Simulation summary

crystal  symmetry  system  method  remark  aluminum-27 A-tensor principal value closest to zero [MHz]  aluminum-27 A-tensor principal value ranked second by magnitude [MHz]  largest-magnitude principal value of the ²⁷Al hyperfine tensor [MHz]
wurtzite AlN  P63mc  Pd_Al, charge -1, spin 1, about Cs symmetry, nucleus: Al with 4 N at 1.85 to 1.91 Å, 3.09 Å from the atom with the most spin, mean of 2 alike  HSE06 hybrid DFT  the isotropic part lacks core polarization  -2.70  -3.71  -4.26